Computed values

Calculations on ZrTiVN4 [Cmc21] with WC yield a density of states within about 0.4 eV of the Fermi level of 0.315 states/eV per atom.
Calculations on ZnHg5S2Te4 [P3m1] with Stillinger-Weber (force field) yield a lowest optical phonon at the zone centre (negative if imaginary) of 20.10 cm⁻¹.
With GGA-PBEsol, we obtain for CaLuSeS [P4mm] a density of states within about 0.2 eV of the Fermi level of 0.270 states/eV per atom, a shear modulus (Hill average) of 49.30 GPa, a Young's modulus (Hill average) of 122.3 GPa, an elastic constant C11 of 137.2 GPa, an elastic constant C12 of 78.30 GPa and an elastic constant C13 of 19.17 GPa.
With sX-LDA, we obtain for C15H26O3S [P1] (at 1 gigapascals) (remark: doubtful: the cell may not be fully relaxed) a computed smallest direct gap of 5.529 eV.
With GFN1-xTB (tight binding), we obtain for GeSi5 [C222] (+3% equibiaxial strain in (001)) an energy relative to the unstrained cell of 14.94 meV/atom and a mean in-plane stress, positive in tension of 3.415 GPa.
Calculations on Ag3PSe4 [Pmn21] with r²SCAN yield a bulk modulus of 42 GPa.
Calculations on CrMg6 [Fm-3m] with r²SCAN (remark: not the ground state) yield a density of 2.018 g/cm³, a mean distance to the nearest neighbour of 3.064 Å, a lattice constant a of 8.667 Å and a mean distance from the Cr site to its 12 nearest neighbours of 3.064 Å.
With r2SCAN+D3(BJ), we obtain for Cs2InCl5 [P4/mmm] (remark: doubtful: it includes the strain energy of another functional's geometry) an energy of formation of -1.96 eV per atom.